We ran CCSD(T) with measured sublimation enthalpies and rev-vdW-DF2's formation energy of the solid on the reaction TiBr4(g) + 13/2 [Al(CH3)2Cl]2(g) + 13/2 H2(g) → Al3Ti(s) + 26/3 Al(CH3)3(g) + 4/3 AlBr3(g) + 13 HCl(g) and found that its reaction enthalpy at 298 K is 23.01 eV.
We ran CCSD(T) with measured sublimation enthalpies on the reaction Ir(C2H4)2Cp(g) + 1/4 CH3OH(g) → Ir(s) + CpH(g) + 2 C2H4(g) + 1/4 CO(g) and found that its reaction enthalpy at 298 K is 0.51 eV.
When the reaction MoO2Br2(g) + H2O(g) → Mo(s) + 3/2 O2(g) + 2 HBr(g) is calculated with ωB97M-V with measured sublimation enthalpies (remark: this method missed its lab check), the reaction enthalpy at 298 K is 6.30 eV.
When the reaction 3 Ir(Me-amd)(CO)2(g) + 5 SiH3N(CH3)2(g) → Ir3Si5(s) + 3 CH3CHNCH3(g) + 5 CH3NCH2(g) + 3 HCN(g) + 6 CO(g) + 23/2 H2(g) (Me-amd: N,N'-dimethylacetamidinate) is calculated with ωB97M(2) with measured sublimation enthalpies and rev-vdW-DF2's formation energy of the solid (remark: the same calculation in ωB97M-V missed its lab check), the reaction enthalpy at 298 K is 9.43 eV.
When the reaction Pt(CH2CHCH2)2(g) + 2 SiH3Cl(g) → PtSi(s) + 2 CH3CHCH2(g) + SiCl2(g) + 2 H2(g) is calculated with ωB97M(2) with measured sublimation enthalpies and rev-vdW-DF2's formation energy of the solid (remark: the same calculation in ωB97M-V missed its lab check), the reaction enthalpy at 298 K is -1.87 eV.
When the reaction Ru(Me-amd)2(CO)2(g) + 6 Al(CH3CH(CH2)CH3)3(g) → RuAl6(s) + 6 CH3CH(CH3)CH3(g) + 25/2 CH3C(CH2)CH3(g) + 2 CH3CHNCH3(g) + 2 CO(g) + 2 NH3(g) (Me-amd: N,N'-dimethylacetamidinate) is calculated with ωB97M-V with measured sublimation enthalpies and rev-vdW-DF2's formation energy of the solid (remark: this method missed its lab check), the reaction enthalpy at 298 K is 2.29 eV.
When the reaction Ta(N(CH3)2)5(g) + 2 SiH3N(CH3)2(g) → TaSi2(s) + 2 CH3NCH2(g) + 5 HCN(g) + 13/2 H2(g) + 5 CH4(g) is calculated with ωB97M(2) with measured sublimation enthalpies and rev-vdW-DF2's formation energy of the solid (remark: the same calculation in ωB97M-V missed its lab check), the reaction enthalpy at 298 K is 6.53 eV.
When the reaction Ru(CH2CHCH2)2(cod)(g) + 28 O3(g) → Ru(s) + 14 CO2(g) + 11 H2(g) + 28 O2(g) (cod: 1,5-cyclooctadiene) is calculated with ωB97M-V with measured sublimation enthalpies (remark: this method missed its lab check), the reaction enthalpy at 298 K is -111.17 eV.
We ran ωB97M(2) with measured sublimation enthalpies and rev-vdW-DF2's formation energy of the solid on the reaction 3 [AlH(CH3)2]2(g) + 1/2 [ScBr3]2(g) → Al3Sc(s) + 3 Al(CH3)2Br(g) + 6 CH4(g) (remark: the same calculation in ωB97M-V missed its lab check) and found that its reaction enthalpy at 298 K is -1.84 eV.
When the reaction 2 Ni(tmeda)Cl2(g) + 4 Si2Cl6(g) → Ni2Si(s) + 2 tmeda(g) + 7 SiCl4(g) (tmeda: tetramethylethylenediamine) is calculated with ωB97M(2) with measured sublimation enthalpies and rev-vdW-DF2's formation energy of the solid (remark: the same calculation in ωB97M-V missed its lab check), the reaction enthalpy at 298 K is -2.59 eV.
When the reaction 1/2 [Al(CH3)2Cl]2(g) + 1/3 [CuCl]3(g) → Cu(s) + Al(CH3)Cl2(g) + CH3(g) is calculated with ωB97M(2) with measured sublimation enthalpies (remark: the same calculation in ωB97M-V missed its lab check), the reaction enthalpy at 298 K is 1.49 eV.
We ran ωB97M-V with measured sublimation enthalpies and rev-vdW-DF2's formation energy of the solid on the reaction 7/3 AlH3(N(CH3)3)(g) + 1/4 [CuCl]4(g) → CuAl2(s) + 1/3 AlCl3(g) + 7/3 N(CH3)3(g) + 7/2 H2(g) (remark: this method missed its lab check) and found that its reaction enthalpy at 298 K is -1.11 eV.
When the reaction Ti(CH3)Cl3(g) + 4 Al(CH3)3(g) + 7/2 H2(g) → TiAl(s) + 3 Al(CH3)2Cl(g) + 7 CH4(g) is calculated with ωB97M(2) with measured sublimation enthalpies and rev-vdW-DF2's formation energy of the solid (remark: the same calculation in ωB97M-V missed its lab check), the reaction enthalpy at 298 K is -5.56 eV.
We ran ωB97M-V with measured sublimation enthalpies and rev-vdW-DF2's formation energy of the solid on the reaction Co(iPr-dad)2(g) + SiCl4(g) → CoSi(s) + 4 CH3CHCH2(g) + 4 HCN(g) + 4 HCl(g) (iPr-dad: 1,4-diisopropyl-1,4-diazabutadiene) (remark: this method missed its lab check) and found that its reaction enthalpy at 298 K is 8.39 eV.
We ran ωB97M(2) with measured sublimation enthalpies and rev-vdW-DF2's formation energy of the solid on the reaction 2 Co(acac)3(g) + 9 Al(N(CH3)2)3(g) → Co2Al9(s) + 6 CH3CHCH2(g) + 15 CH3NCH2(g) + 6 C2H4(g) + 12 HCN(g) + 12 CO(g) + 57/2 H2(g) (acac: acetylacetonate) (remark: the same calculation in ωB97M-V missed its lab check) and found that its reaction enthalpy at 298 K is 57.44 eV.
When W(CH3)6(g) + 8/3 Si3H8(g) → WSi2(s) + 6 SiH3CH3(g) + 5/3 H2(g) is calculated with ωB97M(2) with measured sublimation enthalpies and rev-vdW-DF2's formation energy of the solid (remark: the same calculation in ωB97M-V missed its lab check), the reaction enthalpy at 298 K is -8.24 eV.
When the reaction TaF5(g) + 5 AlI3(g) → Ta(s) + 5 AlFI2(g) + 5/2 I2(g) is calculated with ωB97M(2) with measured sublimation enthalpies (remark: the same calculation in ωB97M-V missed its lab check), the reaction enthalpy at 298 K is 4.20 eV.
When the reaction 3 RhCl(PF3)2(g) + 11 SiH2I2(g) → Rh3Si4(s) + 11/2 SiI4(g) + 6 PF3(g) + 3/2 SiCl2(g) + 11 H2(g) is calculated with CCSD(T) with measured sublimation enthalpies and rev-vdW-DF2's formation energy of the solid, the reaction enthalpy at 298 K is -6.80 eV.
We ran ωB97M(2) with measured sublimation enthalpies and rev-vdW-DF2's formation energy of the solid on the reaction Cu(hfac)2(g) + 6 Al(CH3)2Cl(g) → CuAl(s) + 2 Al(hfac)(CH3)2(g) + 3 Al(CH3)Cl2(g) + 5 CH3(g) (hfac: hexafluoroacetylacetonate) (remark: the same calculation in ωB97M-V missed its lab check) and found that its reaction enthalpy at 298 K is 4.02 eV.
When the reaction 3 MoH2Cp2(g) + SiCl4(g) + 8 H2(g) → Mo3Si(s) + 3 CpH(g) + 15/2 C2H4(g) + 4 HCl(g) is calculated with CCSD(T) with measured sublimation enthalpies and rev-vdW-DF2's formation energy of the solid, the reaction enthalpy at 298 K is 1.22 eV.
When the reaction Rh(acac)3(g) + 3/2 BH3(g) → Rh(s) + 3/2 BH2OC(CH3)(CHC(CH3)(O))(g) + 3/2 Hacac(g) (Hacac: acetylacetone (enol), acac: acetylacetonate) is calculated with ωB97M(2) with measured sublimation enthalpies (remark: the same calculation in ωB97M-V missed its lab check), the reaction enthalpy at 298 K is -3.24 eV.
We ran ωB97M(2) with measured sublimation enthalpies and rev-vdW-DF2's formation energy of the solid on the reaction RuCp2(g) + [AlH(CH3)2]3(g) → RuAl(s) + 2 Al(CH3)3(g) + 2 CpH(g) + 1/2 H2(g) (remark: the same calculation in ωB97M-V missed its lab check) and found that its reaction enthalpy at 298 K is 0.85 eV.
We ran ωB97M-V with measured sublimation enthalpies and rev-vdW-DF2's formation energy of the solid on the reaction Ir(EtCp)(cod)(g) + SiHCl3(g) + 7/2 H2(g) → IrSi(s) + cyclo[C(CHCH3)CHCHCHCH](g) + 2 C2H4(g) + C2H2(g) + 2 CH4(g) + 3 HCl(g) (cod: 1,5-cyclooctadiene) (remark: this method missed its lab check) and found that its reaction enthalpy at 298 K is 3.22 eV.
When RhAl deposition via RhH(PF3)4(g) + AlH(CH3)2(g) → RhAl(s) + 4 PF3(g) + 2 CH4(g) is calculated with ωB97M(2) with measured sublimation enthalpies and rev-vdW-DF2's formation energy of the solid (remark: the same calculation in ωB97M-V missed its lab check), the reaction enthalpy at 298 K is -1.58 eV.
We ran ωB97M(2) with measured sublimation enthalpies and rev-vdW-DF2's formation energy of the solid on the reaction Ru(C6H6)(chd)(g) + 1/3 Si3H8(g) → RuSi(s) + 2 C6H6(g) + 7/3 H2(g) (chd: 1,3-cyclohexadiene) (remark: the same calculation in ωB97M-V missed its lab check) and found that its reaction enthalpy at 298 K is -1.97 eV.
When the reaction Ir(CH2CHCH2)3(g) + AlCl3(g) + 3 H2(g) → IrAl(s) + 9/2 C2H4(g) + 3 HCl(g) is calculated with ωB97M(2) with measured sublimation enthalpies and rev-vdW-DF2's formation energy of the solid (remark: the same calculation in ωB97M-V missed its lab check), the reaction enthalpy at 298 K is 1.97 eV.
When the reaction Ni(iPr-dad)2(g) + 2 SiH4(g) → NiSi2(s) + iPr-dad(g) + CH3CHCH2(g) + CH2CCH2(g) + 2 HCN(g) + 6 H2(g) (iPr-dad: 1,4-diisopropyl-1,4-diazabutadiene) is calculated with ωB97M-V with measured sublimation enthalpies and rev-vdW-DF2's formation energy of the solid (remark: this method missed its lab check), the reaction enthalpy at 298 K is 3.61 eV.
We ran CCSD(T) with measured sublimation enthalpies and rev-vdW-DF2's formation energy of the solid on the reaction 2 Ru(chd)(CO)3(g) + 9 SiH2Cl2(g) → Ru2Si3(s) + 2 C6H6(g) + 6 SiHCl3(g) + 6 CO(g) + 8 H2(g) (chd: 1,3-cyclohexadiene) and found that its reaction enthalpy at 298 K is -0.93 eV.
When the overall reaction NbBr5(g) + (13/12) Si3H8(g) = NbSi2(s) + (5/4) SiBr4(g) + (13/3) H2(g) is calculated with CCSD(T) with measured sublimation enthalpies and rev-vdW-DF2's formation energy of the solid, the reaction enthalpy at 298 K is -3.49 eV.
When the reaction Mo(CO)6(g) + 2 SiH2I2(g) → MoSi2(s) + 6 CO(g) + 4 HI(g) is calculated with CCSD(T) with measured sublimation enthalpies and rev-vdW-DF2's formation energy of the solid, the reaction enthalpy at 298 K is 3.15 eV.
We ran ωB97M(2) with measured sublimation enthalpies and rev-vdW-DF2's formation energy of the solid on the reaction NiCp(NO)(g) + AlI3(g) + 9/2 H2(g) → NiAl(s) + CpH(g) + NH3(g) + H2O(g) + 3 HI(g) (remark: the same calculation in ωB97M-V missed its lab check) and found that its reaction enthalpy at 298 K is -1.10 eV.
We ran ωB97M-V with measured sublimation enthalpies and rev-vdW-DF2's formation energy of the solid on the reaction Co(acac)2(g) + AlI3(g) → CoAl(s) + 2 CH3CHCH2(g) + 11/3 CO(g) + 3/2 I2(g) + 1/3 CH4(g) + 1/3 H2O(g) (acac: acetylacetonate) (remark: this method missed its lab check) and found that its reaction enthalpy at 298 K is 4.91 eV.